First-principles data

Calculations on a neutral Sr vacancy in SrCaIr2Si2 (P4mm) (24-atom cell) with r²SCAN yield a mean outward shift of the defect site's first shell of neighbours of -0.009 Å and a largest shift of a host atom of 0.050 Å.

With r²SCAN, we obtain for the point defect V_Se⁰ (site 1 of 8) in ordered Cd₀.₈₇₅Hg₀.₁₂₅Se (P3m1, No. 156) (48-atom cell) a mean outward shift of the defect site's first shell of neighbours of -0.486 Å and a largest shift of a host atom of 0.832 Å.

With r²SCAN, we obtain for the point defect V_Bi⁰ in Cs₄Ag₂PBi (Amm2, No. 38) (32-atom cell) a mean outward shift of the defect site's first shell of neighbours of -0.359 Å and a largest shift of a host atom of 0.539 Å.

With GGA-PBEsol, we obtain for the point defect V_Rh⁰ in IrRh₂CoO₈ (Cmmm, No. 65) (24-atom cell) a mean outward shift of the defect site's first shell of neighbours of 0.067 Å and a largest shift of a host atom of 0.106 Å.

Calculations on the point defect V_C⁰ (next to 3 Nb and 3 Ti) in NbTi₂C₃ (P3̄m1, No. 164) (24-atom cell) with r²SCAN yield a mean outward shift of the defect site's first shell of neighbours of 0.074 Å and a largest shift of a host atom of 0.083 Å.

Calculations on the point defect V_In⁰ in Sc₂InN₃ (P2/m, No. 10) (24-atom cell) with r²SCAN yield a mean outward shift of the defect site's first shell of neighbours of 0.089 Å and a largest shift of a host atom of 0.119 Å.

With HSE06, we obtain for the point defect V_S⁰ (site 6 of 7) in MgCd₂Zn₄S₇ (Cm, No. 8) (28-atom cell) a mean outward shift of the defect site's first shell of neighbours of -0.209 Å and a largest shift of a host atom of 0.582 Å.

Calculations on the point defect V_O⁰ (site 4 of 6) in Ca₄LuB₃O₁₀ (Cm, No. 8) (36-atom cell) with HSE06 yield a mean outward shift of the defect site's first shell of neighbours of -0.181 Å and a largest shift of a host atom of 0.222 Å.